Compound  Symmetry  Case  Theory  Remark  Result
Cu3Nb  Pm-3m, #221  -  HSE06  doubtful: it includes the strain energy of another functional's geometry  ΔH_f 0.4 eV atom⁻¹
FeMoO4Cl  P4/nmm  -  rev-vdW-DF2+U  -  largest on-site spin moment 4.222 μ_B
CdNa2SiS4  I-42m, #121  -  r2SCAN  -  elastic tensor component C13 30.44 GPa; elastic tensor component C33 66.59 GPa; elastic tensor component C44 3.38 GPa; Poisson's ratio (Hill) 0.403
RuMo2SiN2  P4mm  -  AM05  doubtful: it includes the strain energy of another functional's geometry  ΔH_f -0.3 eV atom⁻¹
CuBiSrS2Se  Cmcm, #63  -  WC  -  calculated energy band gap 1.2 eV
SnAl4C2Se  P-6m2, #187  -  PET-OMat-S (machine-learned potential)  -  ΔH_f -0.1 eV atom⁻¹
Sn2IrMg  Cmcm, #63  -  PET-OMat-S (machine-learned potential)  -  volume per atom 21 A^3/atom
NiPt  R-3m, #166  no spin  r2SCAN  doubtful: it includes the strain energy of another functional's geometry  energy with respect to the ferromagnetically initialized state 206.0 meV per Ni atom
Mn3WTi2  P4/mmm, #123  -  MACE-MPA-0 (machine-learned potential)  without LO-TO splitting  top zone-centre optical mode 295 cm-1
Hg4ZnSe2Te3  I-4m2, #119  -1% biaxial strain in the (001) plane  SOGGA  -  strain energy 0.880 meV atom⁻¹; average in-plane stress (σ_xx + σ_yy)/2 (tensile > 0) -0.453 GPa
akimotoite (magnesium metasilicate)  -  -1.5% uniaxial strain along [1-100]  r2SCAN  doubtful  hole conductivity effective mass (directional harmonic mean) 2.298 m_e
NiAs-type platinum monobismuthide  -  -  r²SCAN+SOC  -  near-Fermi-level density of states (DOS, window half-width ≈ 0.2 eV) 0.477 states/eV per atom; mean Fermi speed 8.035 10⁵ m/s
Ba2N6IBr  Pm, #6  -  PET-MAD-S 1.6 (machine-learned potential)  without LO-TO splitting  top zone-centre optical mode 2126 cm-1
V5NbC3  P31m, #157  -  PBEsol  -  elastic tensor component C33 438.0 GPa; elastic tensor component C44 42.39 GPa; Poisson's ratio (Hill) 0.344; aggregate compressional wave velocity V_P 7.302 km s⁻¹; polycrystalline shear wave velocity 3.566 km s⁻¹; elastic Debye temperature θ_D 533.7 K
Cd2Cu2Cs2Se3S  Cm, #8  +2.25% uniaxial strain along [100], other dimensions held  HSE06  -  electron effective mass m* 0.28 m_e
Al2W5Ti  P-4m2, #115  -  PBEsol  -  ΔH_f -0.1 eV atom⁻¹